First-principles data

A neutral Ga vacancy in AgZn2GaSe4 (#121) (Ga-rich) was studied in r2SCAN meta-GGA, where its unrelaxed formation energy equals 4.57 eV and its change of net moment equals 1 μB.
Within r²SCAN with HSE06 band edges, a Si vacancy in Li2MgSi (#215) (in the growth that favours it most) (remark: further charges may be stable) is found to have a formation energy with Fermi level in mid gap of 1.36 eV.
Within r2SCAN meta-GGA, a neutral Ir vacancy in IrSn2 (#225) (Ir-rich) is found to have a unrelaxed formation energy of 1.56 eV and a change of net moment of 0.0 μB.
Zn on Ga's site in CuMg2GaS4 (I-42m) (in the growth that favours it most) was studied in r²SCAN with HSE06 band edges (remark: further charges may be stable), where its formation energy with Fermi level at valence band top (charge 0) equals 0.92 eV and its formation energy with Fermi level at valence band top (charge -1) equals 1.63 eV.
Within r2SCAN meta-GGA, a neutral Sb vacancy in ZrRuSb (#216) (Sb-rich) is found to have a formation energy of 2.89 eV.
A Br-for-Se substitution in PdSe (#135) (site 16i at 0.11 0.82 0.22, in the growth that favours it most) was studied in r²SCAN with HSE06 band edges (remark: further charges may be stable), where its formation energy with Fermi level at valence band top (charge +1) equals 0.23 eV and its formation energy with Fermi level at valence band top (charge 0) equals 1.14 eV.
Within HSE06 hybrid DFT, a Li-for-Mg substitution neighboring a Li-for-Mg substitution in MgO (remark: shallow levels aren't counted) is found to have a highest stable charge of 0 e and a lowest stable charge of -2 e.
Within r2SCAN meta-GGA, an isolated Mn solute atom in Nb3Se4 (#176) (remark: it replaces Nb; with a chemical potential of -0.83 eV for the replaced atom) is found to have a heat of solution from its element of 0.04 eV.
Ca5Zn2In(102) (#140) (terminated by CaZn over Ca) was studied in r2SCAN meta-GGA, where its surface energy equals 0.63 J/m2.
Within r2SCAN meta-GGA, the (100) surface of Pb4Zr3TiO12 (I4mm) (ending in Pb4O4 over Zr3TiO8 and, on the other side, ending in Zr3TiO8 over Pb4O4) is found to have a mean surface energy of 0.78 J/m² and a mean tensile surface stress averaged over directions of 2.0 N/m.
Within r2SCAN meta-GGA, Mg17GaAl11(001) (#8) (terminated by half a plane of Mg over 2 Mg, 2 Al, Mg, 2 Mg, Mg and 3 Al and, on the other side, terminated by half a plane of Mg over 2 Al, Mg, 2 Mg, Mg and GaAl2) is found to have a mean surface energy of 0.80 J/m² and a mean tensile surface stress averaged over directions of 1.2 N/m.
Al on Si's site in Ca5Si2O8(CO3) (P21/c) (site 4e at 0.44 0.22 0.37) was studied in r²SCAN with HSE06 band edges (remark: further charges may be stable), where its unpaired electrons (charge 0) equals 1 and its unpaired electrons (charge -1) equals 0.00.
Within r²SCAN with HSE06 band edges, a F-for-O substitution in LaOS (#64) (in the growth that favours it most) (remark: further charges may be stable) is found to have a formation energy with Fermi level at valence band top (charge +1) of -0.06 eV.
Within HSE06 hybrid DFT, a random alloy of Mn1.5Ca0.5SiO4 (Pnma) is found to have a theoretical band gap of 3.89 eV.
Ga(IO3)3(10-10) (#173) (terminated by O over O, I and O, from the bulk band edges) was studied in r2SCAN meta-GGA, where its ionization energy equals 8.57 eV.
Within HSE06 hybrid DFT, the F interstitial neighboring the F interstitial in 4H-SiC (#186) (remark: the host may rearrange around F_i–F_i(+2); shallow levels aren't counted) is found to have a highest stable charge of 2 e.